First-principles data

r2SCAN-D4//ωB97X-D3(BJ) predicts that the gas-phase dissociative ionization e⁻ + CuH(acac) → CuH + acac⁺ (rearranged) + 2 e⁻ (acac: acetylacetonato) (remark: not checked against measurements) has a thermodynamic energy threshold E_thr at 0 K of 11.35 eV.
PBE0-D3(BJ)//ωB97X-D3(BJ) gives the gas-phase ion-pair formation e⁻ + PCl2(OiPr) → PCl2⁻ + OiPr⁺ (rearranged) + e⁻ (remark: not checked against measurements) a thermodynamic energy threshold E_thr at 0 K of 7.79 eV.
ωB97M-V//ωB97X-D3(BJ) predicts that the gas-phase dissociative ionization e⁻ + B(CH2Ph)Cl2 → B(CH2Ph)Cl⁺ (rearranged) + Cl + 2 e⁻ (remark: not checked against measurements) has a thermodynamic energy threshold E_thr at 0 K of 11.39 eV.
B2GP-PLYP-D3(BJ)//ωB97X-D3(BJ) predicts that the gas-phase DI channel e⁻ + TaF₂Cl₂ → 2e⁻ + TaFCl₂⁺ + F (remark: not checked against measurements) has a thermodynamic energy threshold E_thr at 0 K of 13.54 eV.
B2GP-PLYP-D3(BJ)//ωB97X-D3(BJ) gives electron-impact ion-pair formation from gas-phase HfH₂F₂ giving HfH₂F⁺ and F⁻ (remark: not checked against measurements) a thermodynamic energy threshold E_thr at 0 K of 11.35 eV.
PBE0-D3(BJ)//ωB97X-D3(BJ) predicts that the gas-phase ion-pair formation e⁻ + AlH2(hmds) → AlH2⁺ + hmds⁻ + e⁻ (hmds: bis(trimethylsilyl)amido) (remark: not checked against measurements) has a thermodynamic energy threshold E_thr at 0 K of 9.36 eV.
r2SCAN-D4//ωB97X-D3(BJ) predicts that the reaction IrFCl₂(g) + e⁻ → IrFCl(g) + Cl⁻(g) (remark: not checked against measurements) has a thermodynamic energy threshold E_thr at 0 K of -0.80 eV.
B2GP-PLYP-D3(BJ)//ωB97X-D3(BJ) predicts that the gas-phase dissociative ionization e⁻ + CoCl3 → CoCl2⁺ + Cl + 2 e⁻ (remark: not checked against measurements) has a thermodynamic energy threshold E_thr at 0 K of 12.27 eV.